## 4H-cadmium bromide, nanosheet, thickness 1 layer
HSE06+D3 results
VBM depth below vacuum: 8.10 eV

## weberite-type Na<sub>2</sub>Te<sub>2</sub>O<sub>7</sub>, Mg atom occupying a Na lattice site (site 1 of 2), 1 of 8 replaced
MACE-MPA-0+D3(BJ) (machine-learned potential) results
substitution energy: -2.19 eV

## SrCa2Te3 (space group Immm), (010) surface, 12.8 Å film
HSE06 hybrid DFT results
calculated energy gap: 2.57 eV

## BaMg<sub>3</sub> (space group Fm-3m, cubic), (110) surface, 22.0 Å thick layer
DFT-LDA results
average DOS within approximately ±0.2 eV of the Fermi level: 0.784 states/eV per atom

## Ca<sub>2</sub>In<sub>4</sub>O<sub>7</sub>N (space group P1, triclinic), middle pair
PBE0 results
M<sub>tot</sub> per cell: 2 μ_B
largest local magnetic moment (spin contribution): 0.701 μ_B

## TlPO3 (space group P21/c), (001) surface, 18.1 Å film
GGA-PBEsol results
VBM depth below vacuum: 6.70 eV

## Ni<sub>2</sub>Sn<sub>2</sub>Sb (space group P2<sub>1</sub>/m, monoclinic)
DFT-LDA results
remark: doubtful: it includes the strain energy of another functional's geometry
enthalpy of formation: -0.18 eV/atom

## cobalt digermanide (space group I4/mcm, tetragonal), (101) surface, 9.4 Å thick layer
HSE06 hybrid DFT results
calculated energy gap: 0.00 eV
expt.: bulk CoGe2 (phase not stated): band gap = 0 eV (metallic, no gap)

## HfPdSi (space group Pnma, orthorhombic), Sc atom occupying a Hf lattice site, 1 of 8 replaced
GAM results
substitution energy: 0.75 eV

## Zn<sub>2</sub>Hg<sub>2</sub>SeTe<sub>3</sub> (space group Cm, monoclinic)
HSE06 hybrid DFT results
calculated energy gap: 0.40 eV

## SnZnO<sub>2</sub> (space group Pm, monoclinic), (010) surface, 8.5 Å thick layer
r2SCAN meta-GGA results
electron affinity χ: 3.19 eV

## CaCrMnP<sub>2</sub> (space group I-4m2, tetragonal)
r2SCAN meta-GGA results
average DOS within approximately ±0.4 eV of the Fermi level: 0.452 states/eV per atom
degree of spin polarisation around E<sub>F</sub>: -21.14 %
largest local magnetic moment (spin contribution): 2.158 μ_B

## Ti<sub>5</sub>C<sub>3</sub>P<sub>2</sub> (space group R-3m, rhombohedral), neutral P on the C site (site 2 of 2), pure-element reservoirs, 40-atom supercell
GGA-PBEsol results
defect formation enthalpy ΔH<sub>f</sub>: 0.68 eV

## Mg<sub>3</sub>Cd<sub>4</sub>S<sub>6</sub>Se (space group Cm, monoclinic)
DD-r²SCANH results
calculated maximum bandgap in the neighbourhood of the Fermi energy: 3.151 eV
calculated electronic gap between occupied and empty levels: 3.151 eV

## WMoS<sub>2</sub>Se<sub>2</sub> (space group Pmn2<sub>1</sub>, orthorhombic), Ta atom occupying a W lattice site, 1 of 4 replaced
r2SCAN meta-GGA results
remark: doubtful: it includes the strain energy of another functional's geometry
substitution energy: -0.80 eV

## Zr2TiSiO8 (space group Cmm2), Bi substituting for Zr (site 1 of 2), 1 in 8
HSE06 hybrid DFT results
a: 6.513 Å
b-axis length: 6.555 Å
unit cell dimension c: 6.127 Å
mean dopant–neighbour distance over the 6 closest atoms: 2.176 Å
per-atom volume change ΔV/V<sub>0</sub>: 1.024 %

## Zr<sub>3</sub>NbSe<sub>8</sub> (space group R-3m, rhombohedral)
PBEsol+DMFT results
largest long-lived d-shell local moment in the paramagnetic state: 0.280 μ_B
maximum equal-time d-shell moment: 1.700 μ_B
ratio of the quasiparticle effective mass to the band mass: 1.117

## Y<sub>3</sub>Ge<sub>5</sub> (space group P-62c, hexagonal), Ca atom occupying an Y lattice site, 1 of 12 replaced
r2SCAN meta-GGA results
average DOS within approximately ±0.4 eV of the Fermi level: 0.319 states/eV per atom

## Fe<sub>3</sub>Ni (space group R-3m, rhombohedral), (0001) surface, 4.8 Å thick layer
HISS results
magnetic moment per atom: 2.51 Bohr magnetons per atom

## CrMnCoSi (space group F-43m, cubic), (110) surface, 4.0 Å thick layer
GGA-PBEsol results
remark: doubtful
average nearest-neighbor distance ⟨d<sub>NN</sub>⟩: 2.368 Å
vertical distance between the film's topmost and bottommost nuclei: 2.170 Å
closest atom–atom distance: 2.331 Å

## BaPdO<sub>3</sub> (space group P6<sub>3</sub>mc, hexagonal), (10-10) surface, 19.6 Å thick layer
DFT-LDA results
calculated energy gap: 1.39 eV

## Ca2MnO4 (space group Pbam), (010) surface, 9.2 Å film
r²SCAN+rVV10 results
VBM depth below vacuum: 4.52 eV

## PdSnSe<sub>4</sub> (space group P2<sub>1</sub>/c, monoclinic)
PET-MAD-S 1.6 (machine-learned potential) results
remark: doubtful: it relaxed to a cell whose proportions differ from the given one's by over 8%
atomic volume: 24.2 A^3/atom

## NiCuAl<sub>2</sub> (space group R3m, rhombohedral), (11-20) surface, 4.1 Å thick layer
r2SCAN meta-GGA results
γ<sub>surf</sub>: 1.49 J m⁻²